monoclinic P₂Te in C2/m, no. 12 / r2SCAN+rVV10 / N_3p(EF) of P in states/(eV·P atom) 0.14 / N_5s(EF) of Te in states/(eV·Te atom) 0.012 / N_5p(EF) of Te in states/(eV·Te atom) 0.59